DFT results

NbTe3 (Cmcm), sheet, 2 layers / HSE06+D3(BJ) / density of states within about 0.2 eV of the Fermi level 0.274 states/eV per atom
monoclinic Mg5ZnIn2 (C2/m, no. 12), neutral zinc on the magnesium site (next to 8 Mg and 4 Zn), 32-atom supercell / PBEsol / density of states within about 0.4 eV of the Fermi level 0.378 states/eV per atom